Simulation summary

P3Sc4Te (R-3m) by r2SCAN+rVV10 => bulk modulus K 94 GPa
BaCa11(O2)6F12 (P1) by r2SCAN => elastic shear modulus 39 GPa, Young's modulus 102 GPa
(NH3OH)2C4O4N10·H2O (P21) by r2SCAN+rVV10 => magnetic moment per atom 0.00 μ_B/atom
S12Ta7 (C2/m) by r2SCAN+D4 => bulk modulus K 66 GPa
S2Sb (C2/m) by r2SCAN+D4 => magnetic moment per atom 0.00 μ_B/atom
InS4Sb (I-4) by r2SCAN+rVV10 => elastic shear modulus 10 GPa, Young's modulus 26 GPa
BiSbSe2Te (R3m) by rev-vdW-DF2 => V/N 29.9 Å^3/atom
Cu2HgSSe3Si (Cm), (0 1 0) face by r2SCAN => surface energy 0.46 J/m2
Ag2CdSSe3Sn (Cm), hydrogen interstitial by the study of a defect (r2SCAN+rVV10, against HSE06's band edges) => defect formation energy at mid-gap under the most favorable growth conditions 1.04 eV
Ce2Ga3Ni4 (C2/m) by r2SCAN => enthalpy of formation -0.36 eV per atom
BSi3Ti5 (P63/mcm), (11-22) face by r2SCAN => surface energy 2.27 J/m2
AuCu3-type MgPd3, (1 1 1) face by r2SCAN => workfunction 4.60 eV
Ag3LiMg (P4/mmm), (1 0 5) face by r2SCAN => workfunction 3.89 eV
Nd2O7Pt2 (Fd-3m) by r2SCAN+rVV10 => density 9.34 g/cm3, energy above the lowest-energy combination of other phases -80 meV per atom
gallium(III) antimonide (GaSb), (1 1 0) face by r2SCAN => r²SCAN adsorption energy of OH 0.22 eV
O16Ti7Zr (Immm) by r2SCANh => magnetic moment per atom 0.00 μ_B/atom